formula  symmetry  case  functional  remark  V_rel (q = -1, EF = VBM) [Å3]  relaxation volume for q = -1, EF at the CBM [Å3]  change in formation energy per unit tensile biaxial strain in the (001) plane for charge state -1 with the Fermi level at the valence band maximum [meV/%]  linear coefficient of E_f(ε) for uniaxial stress in the [100] direction, ε > 0 in tension, charge state -1, εF at the VBM [meV/%]
monoclinic HfO2  P2_1/c  Sn_Hf-Li_i complex, in its lowest form at each charge  DFT-r2SCAN  not checked against measurements  17.8  16.9  -280  -132